## rhombohedral ordered ZnSe0.75S0.25 [R3m, No. 160]
G0W0 from r2SCAN (with r2SCAN's spin-orbit coupling added) results
theoretical G₀W₀+SOC gap difference Eg(direct) − Eg(fundamental): 0.00 eV